Computed values

| formula | space group | system | method | remark | electron band mass [m_0] |
|---|---|---|---|---|---|
| Pb3O4 | Pbam | - | r2SCAN+rVV10 | - | 0.54 |
| BaLaNiSbO6 | Cm | on the lattice of BaLaNiBiO6 | GGA-PBEsol | doubtful | 2.09 |
| Cs2SiS3 | C2/m | +3% [100] uniaxial strain, lateral dimensions fixed | HSE | - | 1.28 |
| Rb2TeO4 | I4/mmm | - | LMBJ | - | 1.07 |
| Pb3ZnTe4 | P-43m | - | mBJ | - | 0.30 |
| PCl5 | P4/nmm | - | r2SCAN+D3(BJ) | - | 0.58 |
| Lu2SSe2 | Immm | +2% uniaxial strain along [001], other dimensions held | r²SCAN | - | 0.40 |
| Zn2PbK2S4 | C2/m | - | GGA-PBEsol | - | 0.49 |
| C4H6 | C2/m | (001) biaxial strain, ε = -0.75% | r2SCAN+D3(BJ) | - | 0.67 |
| Mo2Ag2O7 | P-1 | +2% biaxial (100) strain at constant perpendicular cell length | r²SCAN | - | 1.86 |
| CsTaAs2O8 | C2/m | -1% biaxial strain in the (010) plane | GGA-PBEsol | - | 0.95 |
| Ge8Cd2SeS5Te4 | Cm | - | GGA-PBEsol | - | 0.18 |
| Mg4CdZn2STe6 | Cm | - | r²SCAN | - | 0.21 |
| ScY3O6 | R3 | uniaxial strain ∥ [0001]: +0.8% | AK13 | doubtful | 2.16 |
| Ba3SrNb2O9 | P-3m1 | - | r2SCAN+rVV10 | doubtful: the result may have an error that comes from the set-up or the analysis | 0.88 |
| HgZn6S7 | R3m | - | BEEF-vdW | - | 0.18 |
| C6N6O3 | P21 | (001) biaxial strain, ε = +0.75% | HSE06+D3(BJ) | doubtful: the cell may not be fully relaxed | 2.48 |
| Ta2Li2Se3S | P3m1 | - | MS-B86bl | - | 0.47 |
| Mo3Se2S2Te2 | Cm | external pressure of 1.5 GPa | r2SCAN+SOC | doubtful | 0.64 |
| C5FeSe5 | C2/c | (100) biaxial strain, ε = -1% | HSE | - | 3.12 |
| In2Ca3O6 | I4/mmm | - | GGA-PBEsol | - | 0.29 |
| BaLaAlO4 | Imma | - | r²SCAN | - | 0.70 |
| FeLiF6 | R-3 | - | MS1 | doubtful | 7.18 |
| La2MgSiS6 | R-3 | - | PBEsol+D3 | - | 0.92 |